* Nb<sub>4</sub>N<sub>3</sub> (#139), cadmium-on-niobium substitution (CdNb), the lowest of the inequivalent sites: optB86b-vdW on r2SCAN geometries (remark: not checked against measurements) dissolution energy of Cd with elemental bulk Cd and Nb as reference states 3.42 eV
* palladium silicide (#189), gold-on-silicon substitution (AuSi), the lowest of the inequivalent sites: PBEsol on r2SCAN geometries (remark: not checked against measurements) dissolution energy of Au with elemental bulk Au and Si as reference states 2.27 eV
* zirconium diboride (#191), Cl at a vacancy trap on the B sublattice, Cl next to 3 B and 6 Zr, including the vacancy's formation, Cl taken from Cl2 gas, removed B referred to the pure element: RPBE on rescaled r2SCAN geometries (remark: not checked against measurements) E<sub>sol</sub> (no ZPE) 7.99 eV, heat of solution with the ZPE correction calculated in r2SCAN 8.02 eV
* ruthenium monosilicide (#221), rhenium-on-ruthenium substitution (ReRu): RPBE on r2SCAN geometries (remark: not checked against measurements) dissolution energy of Re with elemental bulk Re and Ru as reference states 0.70 eV